First-principles data

According to r²SCAN, trigonal Sr2Zn2O2SeS (P3m1, no. 156) has a net magnetic moment of 0.00 μB/atom.